Crystal & Space group & Case & Theory & Remark & Theoretical bandgap energy [eV] & measured \\
\hline
tetragonal ZnTiSc$_2$N & P4/mmm, tetragonal & - & HSE06 hybrid DFT & - & 0.00 & - \\
hexagonal GaAu$_2$Y$_3$Mg$_3$ & P-62m, hexagonal & (10-10) surface, slab thickness = 6.6 Å & HSE06 hybrid DFT & - & 0.00 & - \\
monoclinic ordered In$_{0.5}$Al$_{0.25}$Ga$_{0.25}$Se$_{0.75}$Te$_{0.25}$ & Pm, monoclinic & - & HSE06+D3(BJ) & - & 1.40 & - \\
tetragonal HgCd$_2$STe$_2$ & I-4m2, tetragonal & - & HSE06 hybrid DFT & - & 0.78 & - \\
tetragonal Ni$_2$SrP$_2$ & I4/mmm, tetragonal & (100) surface, slab thickness = 15.6 Å & HISS & - & 0.00 & bulk Ni2SrP2 (phase not stated): band gap 0 eV (a metal, no gap) \\
trigonal BiGaCsH & P3m1, trigonal & (11-20) surface, slab thickness = 9.1 Å & DFT-LDA & - & 1.08 & - \\
monoclinic Ni$_2$Ge$_3$O$_8$ & C2/m, monoclinic & (110) surface, slab thickness = 4.9 Å & HSE03 & - & 3.29 & - \\
CsCl-type BaSe & - & - & PBEsol0 & - & 2.67 & BaSe (Fm-3m): band gap 3.7 eV \\
ScCuOS & P4/nmm & (101) surface, 13.2 Å film & HSE06 hybrid DFT & doubtful: the cells may differ in a second way, such as a distortion that only some of them made, so their differences needn't come from the stated change & 2.13 & - \\
orthorhombic Mn$_2$YPN & Cmcm, orthorhombic & (100) surface, slab thickness = 3.6 Å & PBEsol+DMFT & - & 0.00 & - \\
trigonal Cd$_2$PbSTe$_2$ & P3m1, trigonal & (11-20) surface, slab thickness = 7.0 Å & DFT (PBEsol) & - & 1.47 & - \\
monoclinic In$_2$BiSbTe$_6$ & Pm, monoclinic & - & HSE06+D3 & - & 0.39 & - \\
ScIrGa & Pnma & (100) surface, 9.5 Å film & HSE06 hybrid DFT & - & 0.00 & - \\
AlK$_2$F$_6$ & - & (10-10) thin film, ≈10-Å-thick layer with the outermost K substituted by Na, indices in the ordered crystal's lattice basis & HSE06 hybrid DFT & - & 0.00 & - \\
triclinic CdCs$_2$GeS$_3$O & P1, triclinic & - & DFT-LDA & - & 2.02 & - \\
triclinic CaCO$_3$ & P-1, triclinic & (001) surface, slab thickness = 6.2 Å & DFT-LDA & - & 4.54 & - \\